Simulation summary

compound	space group	method	remark	average first-shell bond length around the Ta site [angstrom]
Ta2LiNaO6	R3, rhombohedral	PBEsol	doubtful: the result may have an error that comes from the set-up or the analysis	1.971
AlTa	Cmmm, orthorhombic	r²SCAN	doubtful: the result may have an error that comes from the set-up or the analysis	2.913
Ta3Si4C5Ge2	Cm, monoclinic	r²SCAN	-	2.154
TaSi5C3Ge3	Pm	PBEsol	-	2.156